Simulation summary

Task: estimate the r2SCAN+rVV10 result for Sn2TiSSe5 (No. 156).
Answer: direction-averaged hole mass m_h (harmonic mean) 0.927 m_e

Q: What does HLE16 give for YLuH2O2S2 (Pm) (remark: doubtful)?
A: The direction-averaged hole mass m_h (harmonic mean) is 1.268 m_e.

Task: estimate the PBEsol result for K2Na3Br5 (C2/m) (remark: doubtful).
Answer: direction-averaged hole mass m_h (harmonic mean) 1.255 m_e

Q: What does rVV10 give for C20H17N3O3 (P1) (at 1.5 GPa) (remark: doubtful)?
A: The direction-averaged hole mass m_h (harmonic mean) is 7.471 m_e.

Task: estimate the r2SCAN result for Au3InO6 (No. 2) (remark: doubtful: two programs disagree under PBEsol).
Answer: direction-averaged hole mass m_h (harmonic mean) 1.772 m_e

Q: What does r2SCAN give for Ag2PbGeS3Se (No. 4)?
A: The direction-averaged hole mass m_h (harmonic mean) is 0.439 m_e.

Q: What does LDA give for Be2C3 (No. 58)?
A: The direction-averaged hole mass m_h (harmonic mean) is 0.933 m_e.

Task: estimate the PBEsol result for ordered Cs0.25Rb0.25Li0.5Br (No. 44) ([100], [010] shear strain component = +1.2%) (remark: doubtful).
Answer: direction-averaged hole mass m_h (harmonic mean) 1.129 m_e

Task: estimate the r2SCAN+D3(BJ) result for ZrP2O6F2 (No. 164) (remark: doubtful).
Answer: direction-averaged hole mass m_h (harmonic mean) 2.202 m_e

Q: What does r2SCAN give for Cs3RbSe2 (Fmmm)?
A: The direction-averaged hole mass m_h (harmonic mean) is 2.143 m_e and the energy relative to the ordered P-4m2 structure is -1.213 meV/atom.

Task: estimate the r2SCAN+D4 result for ordered InSe0.5S0.5 (No. 187) (+2% biaxial strain parallel to (0001)).
Answer: direction-averaged hole mass m_h (harmonic mean) 0.224 m_e, energy difference ΔE with respect to the unstrained lattice 5.898 meV/atom and average in-plane normal stress (+ tensile, − compressive) 1.676 GPa

Q: What does PBEsol give for Rb2CsNbO4 (I-42m) (+3% shear strain between [001] and [100]) (remark: doubtful)?
A: The direction-averaged hole mass m_h (harmonic mean) is 2.894 m_e.

Q: What does TASK give for CuC2N3 (No. 63) (remark: doubtful)?
A: The direction-averaged hole mass m_h (harmonic mean) is 1.004 m_e.

Task: estimate the PBEsol result for In2Sc2P3F3 (No. 5) (ε = +3% along [010], all other strain components zero).
Answer: direction-averaged hole mass m_h (harmonic mean) 1.169 m_e, energy difference ΔE with respect to the unstrained lattice 3.621 meV/atom and uniaxial normal stress (compression negative) 2.181 GPa

Q: What does PBEsol give for Li2O (No. 62) (-3% biaxial strain parallel to (100)) (remark: doubtful)?
A: The direction-averaged hole mass m_h (harmonic mean) is 1.437 m_e.

Q: What does r2SCAN+D4 give for C6H2B2Cl2O4 (No. 2) (pressurized to 4 GPa) (remark: doubtful)?
A: The direction-averaged hole mass m_h (harmonic mean) is 1.274 m_e.

Task: estimate the LDA result for CsClF6 (No. 148).
Answer: direction-averaged hole mass m_h (harmonic mean) 2.800 m_e

Task: estimate the rev-vdW-DF2 result for BTe (No. 42) ([010], [100] shear strain component = +1.12%) (remark: doubtful).
Answer: direction-averaged hole mass m_h (harmonic mean) 0.285 m_e

Q: What does PBEsol give for RhRbS2 (No. 160)?
A: The direction-averaged hole mass m_h (harmonic mean) is 1.240 m_e, the isotropic shear modulus μ (Hill approximation) is 36.81 GPa, the E_Hill is 94.23 GPa, the elastic constant C11 is 138.8 GPa and the elastic constant C12 is 54.22 GPa.

Q: What does r2SCAN give for CdPb4Se2Te3 (No. 107)?
A: The direction-averaged hole mass m_h (harmonic mean) is 0.249 m_e.

Q: What does r2SCAN give for HgLi2SiSe4 (No. 121)?
A: The direction-averaged hole mass m_h (harmonic mean) is 1.315 m_e, the isotropic shear modulus μ (Hill approximation) is 16.38 GPa, the E_Hill is 42.97 GPa, the elastic constant C11 is 57.22 GPa and the elastic constant C12 is 36.77 GPa.

Q: What does GLLB-SC give for chalcopyrite AgGaSe2 (I-42d)?
A: The direction-averaged hole mass m_h (harmonic mean) is 0.237 m_e.

Q: What does PBEsol give for wolframite InTaO4 (P2/c)?
A: The direction-averaged hole mass m_h (harmonic mean) is 1.980 m_e.

Q: What does HSE06+D3(BJ) give for C10H10Cl4N2Pt (No. 12) (pressurized to 6 GPa) (remark: doubtful)?
A: The direction-averaged hole mass m_h (harmonic mean) is 2.834 m_e.

Q: What does r2SCAN+rVV10 give for C6H4N2Se (No. 14) (pressurized to 6 GPa)?
A: The direction-averaged hole mass m_h (harmonic mean) is 2.813 m_e.

Q: What does r2SCAN give for La2Cs2OSe3 (No. 156)?
A: The direction-averaged hole mass m_h (harmonic mean) is 1.120 m_e.

Q: What does LDA give for C6H2Br4 (No. 14) (remark: doubtful)?
A: The direction-averaged hole mass m_h (harmonic mean) is 2.609 m_e.

Task: estimate the rSCAN result for BaGa2HfO6 (R-3).
Answer: direction-averaged hole mass m_h (harmonic mean) 1.801 m_e

Task: estimate the LDA result for C18H4F4N4S4 (No. 2) (pressurized to 4.5 GPa).
Answer: direction-averaged hole mass m_h (harmonic mean) 1.291 m_e

Task: estimate the rev-vdW-DF2 result for TaLaO4 (No. 61) (+1.2% biaxial strain parallel to (001)).
Answer: direction-averaged hole mass m_h (harmonic mean) 2.179 m_e

Q: What does r2SCAN+D3(BJ) give for ordered Ga0.5Al0.5Te0.375Se0.125S0.5 (No. 156) (remark: doubtful)?
A: The direction-averaged hole mass m_h (harmonic mean) is 0.282 m_e.

Task: estimate the PBEsol result for AlO (Imm2).
Answer: direction-averaged hole mass m_h (harmonic mean) 1.387 m_e, isotropic shear modulus μ (Hill approximation) 41.38 GPa, E_Hill 109.8 GPa, Poisson's ratio (Voigt–Reuss–Hill average) 0.327 and longitudinal wave velocity of the polycrystalline aggregate 8.132 km/s